{"compound": "corundum-type Ga2O3", "system": "Ce incorporated on the Ga sublattice (Ce_Ga)", "method": "DD-RSH-CAM", "nearest-neighbour distance dNN of Ce (neighbour: O), charge +2 [Å]": 2.08, "off-center displacement of Ce (charge state +2) [Å]": 0.30, "nearest-neighbour distance dNN of Ce (neighbour: O), charge +1 [Å]": 2.09, "off-center displacement of Ce (charge state +1) [Å]": 0.29, "nearest-neighbour distance dNN of Ce (neighbour: O), charge 0 [Å]": 2.17, "off-center displacement of Ce (charge state 0) [Å]": 0.43}